First-principles data

compound; case; method; remark; IR intensity per cell summed over both in-plane directions [km/mol]
amorphous SiO2 with 4.1 OH per nm²; "band of the bend of OH bonded to Si (mixed with the Si-O stretch of OH bonded to Si; motion of the slab's own bonds; one mode per cell) at the reacting site after the step O-H* + Si2Cl6 → O-Si(SiCl3)Cl2* + HCl (SiCl3 = trichlorosilyl), 1.5 nm² cell"; PBEsol; "not checked against measurements; one small patch, and a learned potential made the glass; the product may have lower forms; rough, from few k-points"; 370
Si(001)-2×1 with adsorbed H on all spectator sites; band of the rock of BH2 bonded to Ge and Si (one mode per cell) at the reacting site after the step BH3(g) → BH2* + H* (at the two atoms of one dimer (bare Si and bare Ge)), 2.4 nm² cell; PBEsol; "not checked against measurements; the product may have lower forms; rough, from few k-points"; 12